Compound & Symmetry & Case & Theory & Remark & Result \\
\hline
CuSr & P6$_3$/mmc, hexagonal & Pt replacing Cu (Pt$_{\mathrm{Cu}}$) (site 2 of 2), 1 of 16 replaced & r²SCAN+rVV10 & - & N(E) within ~0.4 eV of E$_F$ 0.546 states/eV per atom \\
(100) SnPd$_2$U$_2$ surface & P4/mbm, tetragonal & 7.4 Å thick film & PET-OMat-S (machine-learned potential) & - & surface energy 1.2 J/m² \\
(110) half-Heusler BiAuCa surface & - & 4.8 Å thick film & DFT-HSE06 & - & electron affinity 3.1 eV \\
VNb$_2$HfN$_4$ & P3m1, trigonal & neutral N vacancy (Vac$_{\mathrm{N}}$) (next to 3 Hf, 1 N and 3 V), vs. pure elements, 32 atoms/cell & DFT-PBEsol & - & formation energy 2.8 eV \\
PtIr & P4/nmm, tetragonal & neutral Ir vacancy (V$_{\mathrm{Ir}}$), Pt-rich limit, 32-atom supercell & DFT-HSE06 & doubtful: it includes the strain energy of another functional's geometry & formation energy 1.2 eV \\
CdAg$_2$SiS$_2$Se$_2$ & Fmm2, orthorhombic & - & DFT-HSE06 & - & formation energy per atom -0.5 eV/atom \\
(11$\bar{2}$0) GaInAg$_2$Y$_4$ surface & R$\bar{3}$m, rhombohedral & 12.8 Å thick film & DFT (LDA) & - & computed energy gap 0.0 eV \\
Co$_3$Mo & Pmmn, orthorhombic & - & HSE12 & - & total magnetic moment per atom 1.3 Bohr magnetons per atom \\
(10$\bar{1}$0) C14 Laves phase Ni$_2$U surface & - & 12.6 Å thick film & SevenNet-0 (machine-learned potential) & - & surface energy 1.6 J/m² \\
(010) Al$_2$InAsSb$_2$ surface & Imm2, orthorhombic & 12.9 Å thick film & HISS & - & computed minimum direct band gap 2.028 eV \\
(001) α-PbCl2-type manganese(II) fluoride surface & - & 10.3 Å thick film & vdW-DF2 & not the ground state & E$_{vac}$ − E$_{VBM}$ 5.9 eV \\
Al$_5$CuPtCo & - & (110)-oriented slab, ~8 Å thick, outermost Al replaced by In & DFT (LDA) & - & computed energy gap 0.0 eV \\
LiSrZnF6 & P312 & - & DFT-HSE06 & - & computed energy gap 0.0 eV \\
Ta8Al & C2/m & - & DFT-r2SCAN & - & N(E) within ~0.4 eV of E$_F$ 0.914 states/eV per atom \\
Ti$_{15}$Te$_{10}$Br$_2$ & P$\bar{1}$, triclinic & dopants far apart & PET-OMAD-S (machine-learned potential) & - & defect pairing energy (negative when pairing is favourable) -0.009 eV \\
B1 barium oxide & - & Hf replacing Ba (Hf$_{\mathrm{Ba}}$), 1 of 16 replaced & DFT-PBEsol & doubtful & total spin moment per cell 0.444 μ_B; largest local magnetic moment (spin contribution) 0.013 μ_B \\